Formula; Symmetry; Functional; Remark; Result; experimental value
CaPdIn4; Cmcm, #63; r²SCAN; -; bulk modulus B_0 61 GPa; -
Cu2ZnSiTe2S2; P1, #1; r²SCAN; -; theoretical band gap E_g 1.34 eV; -
SrPtZn3Ge; P-6m2, #187; r²SCAN; -; magnetization M 0.00 μ_B/atom; -
Fe6Ge5 (100) surface; C2/m, #12; r²SCAN; perhaps lowered by a distortion; specific surface energy 1.24 J/m^2; -
chalcopyrite silver thiogallate; I-42d, #122; DD-r²SCANH with spin-orbit coupling; -; theoretical band gap E_g 2.65 eV; band gap = 2.6 eV (chalcopyrite, direct, approximate)
ScTi4N5 (101) surface; C2/m, #12; r²SCAN; -; specific surface energy 1.50 J/m^2; -
zincospiroffite (Zn2Te3O8); -; r²SCAN+rVV10; -; magnetization M 0.00 μ_B/atom; -
Sr5Nb4O15; P-3m1, #164; DD-RSH-CAM with spin-orbit coupling; -; theoretical minimum direct energy gap less the fundamental gap with the dielectric-dependent range-separated hybrid DD-RSH-CAM 0.04 eV; -